## SiN in Pnnm
AFQMC results
cohesive energy of the solid: 5.780 eV/atom

## HgPbF6 in R-3
AFQMC results
cohesive energy of the solid: 3.004 eV/atom

## zinc-blende CdS
AFQMC results
cohesive energy of the solid: 2.856 eV/atom
experiment: CdS (phase not stated): cohesive energy = 128 kcal/mol (atomization energy per formula unit)

## Mg2BN2Cl in C2/c, no. 15
AFQMC results
cohesive energy of the solid: 4.768 eV/atom

## LiAgMoO4 in I-4, no. 82
AFQMC results
cohesive energy of the solid: 4.834 eV/atom

## Na2SrO2 in P-3m1, no. 164
AFQMC results
cohesive energy of the solid: 3.872 eV/atom

## CsLi2F3 in I4/mmm, no. 139
AFQMC results
cohesive energy of the solid: 4.170 eV/atom

## BaCa2P2 in P-3m1
AFQMC results
cohesive energy of the solid: 3.784 eV/atom

## Na2O in P42/mnm
AFQMC results
cohesive energy of the solid: 2.990 eV/atom
experiment: Na2O (Fm-3m): cohesive energy = 210.3 kcal/mol (experimental atomization energy per formula unit)

## SiI4 in I-42m
AFQMC results
cohesive energy of the solid: 2.494 eV/atom
experiment: SiI4 (Pa-3): cohesive energy = 2.18 eV per atom (heats of formation)

## Al2Se3 in Imm2, no. 44
AFQMC results
cohesive energy of the solid: 4.049 eV/atom
experiment: Al2Se3 (phase not stated): cohesive energy = 3.93 eV per atom (heats of formation)

## KHS in P21/m
AFQMC results
cohesive energy of the solid: 3.002 eV/atom

## wurtzite GaN
AFQMC results
cohesive energy of the solid: 4.607 eV/atom
experiment: cohesive energy = 203 kcal/mol, or 4.4 eV per atom (heat of atomisation at 298 K)

## NaBeAs in P6_3/mmc, no. 194
AFQMC results
cohesive energy of the solid: 3.030 eV/atom

## Sr2GeSiN4 in I-4
AFQMC results
cohesive energy of the solid: 4.949 eV/atom

## Ba2SrAs2 in P-3m1
AFQMC results
cohesive energy of the solid: 3.429 eV/atom